Calculations on rhombohedral BaMg₂Zn₉ in R3̄m with r2SCAN yield a spectral width of the hyperbolic regime of 0.00 eV and an average imaginary part of the interband relative permittivity (800–2500 nm) of 65.
Calculations on V2Ni5Pt5 in C2/m with r2SCAN (remark: metallic, and in good metals electrons carry most of the heat) yield a ratio of bulk modulus to shear modulus of 2.28, a longitudinal elastic wave velocity (v_l) of 4.91 km s⁻¹, a transverse sound velocity of 2.58 km s⁻¹, a Debye sound velocity v_D of 2.89 km s⁻¹, a θ_D of 366 K and a κ_ph,min of 1.0 W/(m K).
With r2SCAN + spin-orbit coupling, we obtain for monoclinic C₁₂H₁₄N₂O₆S in C2/c a valence-band spin splitting of 0.00 meV, a spin-splitting parameter α of the valence band of 0.00 eV Å, a conduction-band spin splitting Δ_c of 0.00 meV and a spin-splitting coefficient α for conduction electrons of 0.00 eV Å.
Calculations on trigonal Mg₃Ni₄Sn₂ in P3̄m1 with r2SCAN yield a plasma energy of 4.86 eV, a square root of the mean-square Fermi velocity of 5.68 ×10⁵ m/s, a ρλ of 12.5 ×10⁻¹⁶ Ω m², a minimum plasma energy ħω_p of 3.46 eV, a maximum plasma energy ħω_p of 5.43 eV and a best-axis ρλ of 10.4 ×10⁻¹⁶ Ω m².
Calculations on monoclinic SbTe₂Se₆ in C2/m with r2SCAN+rVV10 yield a lightness in the CIE L*a*b* color space of 77, a color coordinate a* of -1, a colour coordinate b* of -3 and a C* value in CIELAB color space of 3.
With r2SCAN+rVV10 shifted to the HSE06 gap, we obtain for monoclinic copper hydroxide fluoride in P2₁/c a long-wavelength refractive index of 1.68, an optical dielectric constant of 2.81, an index of refraction n for 589 nm light of 1.70, an optical birefringence (λ → ∞) of 0.083, a birefringence value (Δn) at λ = 589 nm of 0.096 and a constringence of 32.
Calculations on rhombohedral ZnCrF₆ in R3̄ with r2SCAN+U yield a n(Zn 3d) per atom summed over filled states of 9.9, an occupied Zn 3d band centre relative to the VBM of -3.30 eV, a n(Cr 3d) per atom summed over filled states of 3.6, an occupied Cr 3d band centre relative to the VBM of -3.28 eV, a n(F 2p) per atom summed over filled states of 5.6 and an occupied F 2p band centre relative to the VBM of -3.20 eV.
Calculations on trigonal La₆MgGe₂S₁₄ in P3 with HSE06 yield a theoretical E_gap of 2.83 eV.
With r2SCAN+rVV10, we obtain for trigonal zirconium tungsten molybdate in P3m1 a n(O 2p) per atom summed over filled states of 4.8 and an occupied O 2p band centre relative to the VBM of -1.90 eV.
With r2SCAN, we obtain for Ba2ScPaO6 in Fm-3m a r2SCAN band gap before spin-orbit correction of 3.82 eV.
With r2SCAN+rVV10, we obtain for monoclinic TlNp₂Br₆ in C2/m a volume of 37.4 Å³/atom.
Calculations on monoclinic CuCr₂O₇·2H₂O in P2₁/c with r2SCAN+U+rVV10 yield a theoretical E_gap of 2.32 eV.
With r2SCAN, we obtain for trigonal Ba₃InTe₂O₉ in P3̄m1 an interband contribution to ε_2 at 3 eV of 1.8 and an interband contribution to ε_2 at 5 eV of 2.7.
Calculations on V3WO4(PO4)4 in P2 with r2SCAN+U+rVV10 yield a ρ of 4.22 g cm⁻³.
With r2SCAN, we obtain for orthorhombic GaSiF₅ in Immm (remark: elastically unstable) a 11 component of the elastic stiffness tensor in Voigt notation of 134 GPa, a 12 component of the elastic stiffness tensor in Voigt notation of 27.4 GPa, a 13 component of the elastic stiffness tensor in Voigt notation of 5.7 GPa, a 22 component of the elastic stiffness tensor in Voigt notation of 54.3 GPa, a 23 component of the elastic stiffness tensor in Voigt notation of 22.6 GPa and a 33 component of the elastic stiffness tensor in Voigt notation of 73.8 GPa.
Calculations on orthorhombic Ba₅Sr₂Ag in Pbam with r2SCAN yield a Ba–Ag nearest-neighbor distance of 3.53 Å, a Sr–Ag nearest-neighbor distance of 3.53 Å and a shortest Ba–Ba distance of 4.28 Å.
With r2SCAN, we obtain for tetragonal Pd₇InBi₂ in I4/mmm an electronic density of states N(E_F) with SO coupling of 0.28 per eV per atom.
Calculations on triclinic bismuth tantalate in P1̄ with r2SCAN yield a mean Bi Bader volume of 18.1 Å³, a mean Ta Bader volume of 9.1 Å³ and a mean O Bader volume of 13.6 Å³.
With r2SCAN, we obtain for Dy3InC in Pm-3m a 11 component of the elastic stiffness tensor in Voigt notation of 188 GPa, a 12 component of the elastic stiffness tensor in Voigt notation of 33.1 GPa and a 44 component of the elastic stiffness tensor in Voigt notation of 66.0 GPa.
Calculations on BaZr4Se8 in R-3m with r2SCAN+rVV10 yield a Zr–Se nearest-neighbor distance of 2.68 Å and a Ba–Se nearest-neighbor distance of 3.19 Å.
Calculations on monoclinic Pd₃Bi₂Se₂ in C2/m with r2SCAN yield a 46 component of the elastic stiffness tensor in Voigt notation of 4.4 GPa.
With r2SCAN, we obtain for orthorhombic Rb₃AuSn₄ in Pmmn an electron DOS effective mass of 0.83 m_e, a conduction band effective density of states N_c at room temperature of 1.9e+19 cm^-3, an energy separation between the two lowest conduction bands of 0.00 eV, an effective mass of holes of 0.48 m_e, a hole DOS effective mass of 2.0 m_e and a valence-band effective DOS at room temperature of 6.9e+19 cm^-3.
Calculations on trigonal AcScMoO₆ in P312 with r2SCAN yield a mean net atomic charge of Sc from Bader analysis of 2.09 e, a mean net atomic charge of Ac from Bader analysis of 2.43 e, a mean net atomic charge of Mo from Bader analysis of 2.89 e and a mean net atomic charge of O from Bader analysis of -1.23 e.
With r2SCAN, we obtain for Sr2Ag4Sn3Bi in P-4m2 a n(Ag 4d) per atom summed over filled states of 9.8, a normalized first moment of the occupied Ag 4d projected density of states about E_F of -5.06 eV, a n(Sn 5s) per atom summed over filled states of 1.7, a normalized first moment of the occupied Sn 5s projected density of states about E_F of -7.29 eV, a n(Sn 5p) per atom summed over filled states of 3.4 and a normalized first moment of the occupied Sn 5p projected density of states about E_F of -2.28 eV.